DFT results

Within HSE06 hybrid DFT, TaW6Al (No. 166) is found to have a cell volume per atom of 15.9 Å3/atom.
Within DFT (PBEsol), Cu3AgZn (No. 15) is found to have a cell volume per atom of 12.8 Å3/atom.
YBa2Ag3O6 (No. 123) (at 16 GPa) was studied in MACE-MPA-0 (machine-learned potential), where its cell volume per atom equals 15.3 Å3/atom.
Within DFT (PBEsol), MnNi2As (No. 123) (-2.4% biaxial strain in the (001) plane) is found to have a cell volume per atom of 11.3 Å3/atom.
Within DFT (PBEsol), ordered Fe3Ga0.5Al0.5 (No. 123) is found to have a cell volume per atom of 11.7 Å3/atom.
Within PET-OMat-S+D3(BJ) (machine-learned potential), CaVI4 (P2/m) is found to have a cell volume per atom of 34.6 Å3/atom.
Within DFT (PBEsol), Na2MnTeO6 (No. 146) (spins alternating (0001) planes) is found to have a cell volume per atom of 12.1 Å3/atom.
MgCdSe2 (Amm2) (+0.5% biaxial strain in the (100) plane) was studied in PET-OMat-S (machine-learned potential), where its cell volume per atom equals 30.1 Å3/atom.
Within r2SCAN meta-GGA, Ti2V4MoWGe4 (No. 8) is found to have a cell volume per atom of 14.9 Å3/atom.
Within r2SCAN meta-GGA, ErAlSi2 (No. 164) is found to have a cell volume per atom of 19.2 Å3/atom.
Within PET-MAD-S 1.6 (machine-learned potential), BeSe2 (P63/mmc) (at 2 GPa) is found to have a cell volume per atom of 18.5 Å3/atom.
Within DFT (PBEsol), La2Pd2Au3 (No. 12) (+1.5% biaxial strain in the (010) plane) is found to have a cell volume per atom of 21.1 Å3/atom.